hexagonal MoNbN₂ (P-6m2, no. 187), +0.8% uniaxial strain along [0001] / PET-OMat-S (machine-learned potential) / ΔE vs. the undeformed cell: 0.794 meV atom⁻¹ / uniaxial normal stress (compression negative): 3.056 GPa
orthorhombic Ba₂InBi (Amm2, no. 38), +1.2% shear strain between [100] and [001] / PET-OMAD-S (machine-learned potential) / ΔE vs. the undeformed cell: 0.127 meV atom⁻¹ / shearing stress (τ): 0.088 GPa
tetragonal Ca₃Cu₂O₄Cl₂ (I4/mmm, no. 139), +0.5% biaxial strain in the (001) plane / MACE-MPA-0 (machine-learned potential) / ΔE vs. the undeformed cell: 0.552 meV atom⁻¹ / average in-plane normal stress (+ tensile, − compressive): 1.175 GPa
Sn7Si5 (P3m1), -3% biaxial strain in the (0001) plane, other dimensions held / PET-OMAD-S (machine-learned potential) / ΔE vs. the undeformed cell: 20.30 meV atom⁻¹ / average in-plane normal stress (+ tensile, − compressive): -4.122 GPa
monoclinic GeSi₂O₆ (C2, no. 5), +2.4% biaxial strain in the (001) plane / rigid-ion Morse (force field) / ΔE vs. the undeformed cell: 3.526 meV atom⁻¹ / average in-plane normal stress (+ tensile, − compressive): 1.690 GPa
tetragonal CdZnO₂ (P-4m2, no. 115), +2.4% biaxial strain in the (001) plane, other dimensions held / LDA / ΔE vs. the undeformed cell: 12.47 meV atom⁻¹ / average in-plane normal stress (+ tensile, − compressive): 6.054 GPa
zinc-blende HgSe (F-43m), -1.2% biaxial strain in the (111) plane / PBEsol / ΔE vs. the undeformed cell: 2.393 meV atom⁻¹ / average in-plane normal stress (+ tensile, − compressive): -0.992 GPa
monoclinic Pd₃Ni₅Si₈ (Pm, no. 6), +3% biaxial strain in the (010) plane / MACE-MPA-0 (machine-learned potential) / ΔE vs. the undeformed cell: 10.88 meV atom⁻¹ / average in-plane normal stress (+ tensile, − compressive): 4.471 GPa
hexagonal LaAgO₂ (P-6m2, no. 187), -1.5% biaxial strain in the (0001) plane / r2SCAN (remark: doubtful: it includes the strain energy of another functional's geometry) / ΔE vs. the undeformed cell: 0.715 meV atom⁻¹
tetragonal ScGaAl₂N₄ (P-42m, no. 111), +0.75% shear strain between [001] and [100] / SevenNet-l3i5+D3(BJ) (machine-learned potential) / ΔE vs. the undeformed cell: 0.209 meV atom⁻¹ / shearing stress (τ): 0.768 GPa
monoclinic HfWTi₂Si₄ (Pm, no. 6), +3% biaxial strain in the (010) plane, other dimensions held / r2SCAN (remark: doubtful) / ΔE vs. the undeformed cell: 31.07 meV atom⁻¹
ZnGeN2 (R3m), +0.75% shear strain between [11-20] and [1-100] / revPBE+D3(BJ) / ΔE vs. the undeformed cell: 0.132 meV atom⁻¹ / shearing stress (τ): 0.540 GPa
18H-silicon carbide (P3m1, no. 156), +2% biaxial strain in the (11-20) plane, other dimensions held / PBEsol / ΔE vs. the undeformed cell: 14.28 meV atom⁻¹ / average in-plane normal stress (+ tensile, − compressive): 10.71 GPa
monoclinic SnGe₃O₈ (C2/m, no. 12), +0.5% uniaxial strain along [001] / PET-OMat-S+D3(BJ) (machine-learned potential) / ΔE vs. the undeformed cell: 0.156 meV atom⁻¹ / uniaxial normal stress (compression negative): 0.981 GPa
trigonal CdZn₂S₂Te (P3m1, no. 156), +1% biaxial strain in the (11-20) plane / Stillinger-Weber (force field) / ΔE vs. the undeformed cell: 2.035 meV atom⁻¹ / average in-plane normal stress (+ tensile, − compressive): 1.329 GPa
L10 FePt (P4/mmm), +1.5% biaxial strain in the (001) plane / MEAM (force field) / ΔE vs. the undeformed cell: 3.392 meV atom⁻¹ / average in-plane normal stress (+ tensile, − compressive): 2.636 GPa
HgBr2 (P42/nmc), -3% biaxial strain in the (001) plane / r2SCAN+D3(BJ) / ΔE vs. the undeformed cell: 3.252 meV atom⁻¹ / average in-plane normal stress (+ tensile, − compressive): -0.536 GPa
orthorhombic AuTe₂I (Pmma, no. 51), +4.5% shear strain between [010] and [100] / PBEsol / ΔE vs. the undeformed cell: 1.107 meV atom⁻¹ / shearing stress (τ): 0.256 GPa
trigonal RuIrCo (P3m1, no. 156), +2% uniaxial strain along [11-20], other dimensions held / PET-OMat-S (machine-learned potential) / ΔE vs. the undeformed cell: 7.816 meV atom⁻¹ / uniaxial normal stress (compression negative): 9.175 GPa
monoclinic Ge₂Sn₃SiN₈ (Pm, no. 6), +1.5% biaxial strain in the (100) plane / PBE / ΔE vs. the undeformed cell: 4.688 meV atom⁻¹ / average in-plane normal stress (+ tensile, − compressive): 3.569 GPa
monoclinic Na₂H₂OTe (Pm, no. 6), -1% uniaxial strain along [010] / PBEsol / ΔE vs. the undeformed cell: 0.268 meV atom⁻¹ / uniaxial normal stress (compression negative): -0.389 GPa
orthorhombic Sn₂GeSiO₈ (Cmmm, no. 65), -0.5% biaxial strain in the (010) plane / PBEsol / ΔE vs. the undeformed cell: 1.260 meV atom⁻¹ / average in-plane normal stress (+ tensile, − compressive): -3.445 GPa
cubic BaSrHfSnO₆ (F-43m, no. 216), +1.5% uniaxial strain along [110] / PET-OMat-S (machine-learned potential) / ΔE vs. the undeformed cell: 2.219 meV atom⁻¹ / uniaxial normal stress (compression negative): 3.268 GPa
m-lithium zirconate, -1.5% biaxial strain in the (001) plane / rigid-ion Morse (force field) / ΔE vs. the undeformed cell: 3.134 meV atom⁻¹ / average in-plane normal stress (+ tensile, − compressive): -3.428 GPa
InGaAs2 (P3m1), -0.5% biaxial strain in the (0001) plane / PET-OMat-S (machine-learned potential) / ΔE vs. the undeformed cell: 0.491 meV atom⁻¹ / average in-plane normal stress (+ tensile, − compressive): -0.591 GPa
gamma-indium monoselenide, +3% uniaxial strain along [0001], other dimensions held / PET-OMat-S+D3(BJ) (machine-learned potential) / ΔE vs. the undeformed cell: 2.258 meV atom⁻¹ / uniaxial normal stress (compression negative): 0.757 GPa
monoclinic Ta₃Nb₄VN₈ (Cm, no. 8), -1.2% biaxial strain in the (001) plane / SevenNet-l3i5 (machine-learned potential) / ΔE vs. the undeformed cell: 6.135 meV atom⁻¹ / average in-plane normal stress (+ tensile, − compressive): -7.673 GPa
SnSi3O8 (P2/m), +5.4% shear strain between [010] and [100] / PBEsol / ΔE vs. the undeformed cell: 13.44 meV atom⁻¹ / shearing stress (τ): 8.928 GPa
zinc-blende GaAs (F-43m), +1% biaxial strain in the (001) plane / SevenNet-0 (machine-learned potential) / ΔE vs. the undeformed cell: 1.219 meV atom⁻¹ / average in-plane normal stress (+ tensile, − compressive): 0.817 GPa
monoclinic Si₂CO₆ (C2, no. 5), -2% uniaxial strain along [010] / SevenNet-l3i5 (machine-learned potential) / ΔE vs. the undeformed cell: 1.571 meV atom⁻¹ / uniaxial normal stress (compression negative): -2.307 GPa
Li2Zn2PAs (R3m), +2.4% biaxial strain in the (0001) plane / PBE / ΔE vs. the undeformed cell: 7.404 meV atom⁻¹ / average in-plane normal stress (+ tensile, − compressive): 2.970 GPa
GdYBr6, sheet, -1% biaxial strain in its plane / MACE-MPA-0+D3(BJ) (machine-learned potential) / ΔE vs. the undeformed cell: 0.612 meV atom⁻¹ / mean normal membrane stress (tension positive): -0.176 N/m